Simulation summary

1. a Si vacancy near the interface of HfO2/SiO2 on Si0.75Ge0.25(001) strained to Si, 1.7 Å into the Si0.75Ge0.25 from interface 1, the upper (001) face of Si0.75Ge0.25 against SiO2, at a site bonded to 1 Ge + 3 Si: HSE06 (remark: one site in one model) net spin moment (charge state 0) 0.00 μB, shortest distance across the vacancy, Si-Ge (charge state 0) 3.07 Å